We ran HSE06//r²SCAN+rVV10 on the removal of one surface atom as SiCl4(g) on silicon (111) surface, fully chlorine-terminated with one Cl per top Si atom, after adsorbing 3.5 Cl per nm² (cell area 1.15 nm²) (remark: not checked against measurements; a rebuilt layer, which a real surface needn't reach; an upper bound) and found that its removal energy (at the easiest site found, with any ligands taken from the surface) is 0.67 eV.
We ran RPBE//r²SCAN+rVV10 on the removal of one surface atom as GeF4(g) on Si<sub>0.5</sub>Ge<sub>0.5</sub>(100)-(2×1), with one H on each dimer atom, after replacing 3.3 H per nm² by F (cell area 1.23 nm²) (remark: not checked against measurements; an upper bound; one random arrangement of the alloy) and found that its removal energy (at the easiest site found, with any ligands taken from the surface) is 8.04 eV.
When the removal of one surface atom as Cu(g) on Cu(110) + 2.8 O/nm² (adsorbed on the bare surface) (cell area 0.72 nm²) is calculated with RPBE//r²SCAN+rVV10 (remark: not checked against measurements; a rebuilt layer, which a real surface needn't reach; an upper bound), the removal energy (at the easiest site found, with any ligands taken from the surface) is 2.94 eV.
We ran r²SCAN+rVV10 on the removal of one surface atom as AlBr3(g) on Al(110) + 8.9 Br/nm² (adsorbed on the bare surface) (cell area 0.90 nm²) (remark: not checked against measurements; a rebuilt layer, which a real surface needn't reach; an upper bound) and found that its removal energy (at the easiest site found, with any ligands taken from the surface) is 1.28 eV.